ZrO₂(1̄11) (monoclinic, clean surface), surface Zr atom (bonded to 6 O and H, and to Si of the adsorbate; 1.3 Å below the adsorbate-free surface's top heavy atom) beside reacted Si2H6 (split into SiH3 (on O) and SiH3 (on Zr)), θ = 0.75 nm⁻² / r²SCAN ΔSCF on r²SCAN+rVV10 geometries (remark: its lab check passed, but had no case like this; its calibration, in a metal, may not carry over; other products may be lower; less sure, as electrons probably drifted into a level that the hole pulls down; less sure for a transition metal in a compound) / Zr 3d5/2 core-electron binding energy (CEBE) from the adsorbate-free substrate's vacuum level on a scale anchored to one measured line 186.71 eV